Simulation summary

r2SCAN with HSE06's shift run on glassy Ta–Te–O (16.5 at.% Ta, 14.1 at.% Te and 69.4 at.% O) (remark: a learned potential made the glass) finished: theoretical Tauc gap energy ET = 4.075 eV, refractive index at a wavelength of 633 nm = 2.088
r2SCAN with HSE06's shift run on amorphous Si74Ba26 oxide (remark: a learned potential made the glass) finished: theoretical Tauc gap energy ET = 6.320 eV, refractive index at a wavelength of 633 nm = 1.583
r2SCAN with HSE06's shift run on glassy Si–Ca–O (31 at.% Si, 3.4 at.% Ca and 65.5 at.% O) (remark: a learned potential made the glass) finished: theoretical Tauc gap energy ET = 7.205 eV, refractive index at a wavelength of 633 nm = 1.497
r2SCAN with HSE06's shift run on amorphous Ge34Sb23Te22Se21 (remark: a learned potential made the glass; this method failed a lab check: Tauc gap, between like materials) finished: theoretical Tauc gap energy ET = 0.354 eV
r2SCAN with HSE06's shift run on glassy Si–Zr–O–N (33 at.% Si, 4.9 at.% Zr, 34.8 at.% O and 27.3 at.% N) (remark: a learned potential made the glass) finished: theoretical Tauc gap energy ET = 3.804 eV, refractive index at a wavelength of 633 nm = 1.830
r2SCAN with HSE06's shift run on glassy Si–Ca–Al–Na–O (23.3 at.% Si, 7.6 at.% Ca, 3.8 at.% Al, 3.4 at.% Na and 61.8 at.% O) (remark: a learned potential made the glass) finished: theoretical Tauc gap energy ET = 6.506 eV, refractive index at a wavelength of 633 nm = 1.570
r2SCAN with HSE06's shift run on glassy Al–Zr–O (36.2 at.% Al, 3.1 at.% Zr and 60.6 at.% O) (remark: a learned potential made the glass) finished: theoretical Tauc gap energy ET = 5.591 eV, refractive index at a wavelength of 633 nm = 1.722
r2SCAN with HSE06's shift run on glassy Al–Zr–O (21.4 at.% Al, 15.5 at.% Zr and 63.1 at.% O) (remark: a learned potential made the glass) finished: theoretical Tauc gap energy ET = 5.402 eV, refractive index at a wavelength of 633 nm = 1.929
r2SCAN with HSE06's shift run on glassy Si–Ca–Y–O (26.4 at.% Si, 6.9 at.% Ca, 2.9 at.% Y and 63.9 at.% O) (remark: a learned potential made the glass) finished: theoretical Tauc gap energy ET = 6.700 eV, refractive index at a wavelength of 633 nm = 1.576
r2SCAN with HSE06's shift run on glassy Al–Hf–O (21.8 at.% Al, 15.2 at.% Hf and 63 at.% O) (remark: a learned potential made the glass) finished: theoretical Tauc gap energy ET = 5.808 eV, refractive index at a wavelength of 633 nm = 1.876
r2SCAN with HSE06's shift run on glassy Ge–Si–Zn–Ti–O (25.2 at.% Ge, 3.8 at.% Si, 3.4 at.% Zn, 2.1 at.% Ti and 65.5 at.% O) (remark: a learned potential made the glass) finished: theoretical Tauc gap energy ET = 4.695 eV, refractive index at a wavelength of 633 nm = 1.693
r2SCAN with HSE06's shift run on glassy GeSeS (atomic ratio Ge:Se:S = 32:44:24) (remark: a learned potential made the glass; this method failed a lab check: Tauc gap, between like materials) finished: theoretical Tauc gap energy ET = 1.602 eV
r2SCAN with HSE06's shift run on glassy GeS (atomic ratio Ge:S = 42:58) (remark: a learned potential made the glass; this method failed a lab check: Tauc gap, between like materials) finished: theoretical Tauc gap energy ET = 1.670 eV
r2SCAN with HSE06's shift run on glassy SiSe (atomic ratio Si:Se = 11:89) (remark: a learned potential made the glass; this method failed a lab check: Tauc gap, between like materials) finished: theoretical Tauc gap energy ET = 1.592 eV
r2SCAN with HSE06's shift run on glassy InGeTeSe (atomic ratio In:Ge:Te:Se = 11:17:46:26) (remark: a learned potential made the glass; this method failed a lab check: Tauc gap, between like materials) finished: theoretical Tauc gap energy ET = 0.787 eV
r2SCAN with HSE06's shift run on glassy GeSbTeSe (atomic ratio Ge:Sb:Te:Se = 32:27:24:17) (remark: a learned potential made the glass; this method failed a lab check: Tauc gap, between like materials) finished: theoretical Tauc gap energy ET = 0.525 eV
r2SCAN with HSE06's shift run on glassy Al–Nb–O (31.1 at.% Al, 6.4 at.% Nb and 62.5 at.% O) (remark: a learned potential made the glass) finished: theoretical Tauc gap energy ET = 4.732 eV, refractive index at a wavelength of 633 nm = 1.819
r2SCAN with HSE06's shift run on glassy Si–Ge–Nb–Ga–O (18.2 at.% Si, 6.3 at.% Ge, 5 at.% Nb, 3.6 at.% Ga and 66.9 at.% O) (remark: a learned potential made the glass) finished: theoretical Tauc gap energy ET = 5.143 eV, refractive index at a wavelength of 633 nm = 1.608
r2SCAN with HSE06's shift run on glassy Hf–Mg–O (30.6 at.% Hf, 4.2 at.% Mg and 65.3 at.% O) (remark: a learned potential made the glass) finished: theoretical Tauc gap energy ET = 5.504 eV, refractive index at a wavelength of 633 nm = 2.062
r2SCAN with HSE06's shift run on glassy Zr–Lu–Si–O (24.6 at.% Zr, 5.1 at.% Lu, 4.4 at.% Si and 65.8 at.% O) (remark: a learned potential made the glass) finished: theoretical Tauc gap energy ET = 5.191 eV, refractive index at a wavelength of 633 nm = 2.067
r2SCAN with HSE06's shift run on glassy GeS (atomic ratio Ge:S = 26:74) (remark: a learned potential made the glass; this method failed a lab check: Tauc gap, between like materials) finished: theoretical Tauc gap energy ET = 2.281 eV
r2SCAN with HSE06's shift run on glassy Hf–Ta–Al–O (19.2 at.% Hf, 9.1 at.% Ta, 4.2 at.% Al and 67.5 at.% O) (remark: a learned potential made the glass) finished: theoretical Tauc gap energy ET = 4.997 eV, refractive index at a wavelength of 633 nm = 2.054
r2SCAN with HSE06's shift run on glassy Hf–Y–O–N (27.1 at.% Hf, 9.5 at.% Y, 53.2 at.% O and 10.1 at.% N) (remark: a learned potential made the glass) finished: theoretical Tauc gap energy ET = 3.966 eV, refractive index at a wavelength of 633 nm = 2.172
r2SCAN with HSE06's shift run on amorphous Al42B29Si29 oxide (remark: a learned potential made the glass) finished: theoretical Tauc gap energy ET = 6.662 eV, refractive index at a wavelength of 633 nm = 1.548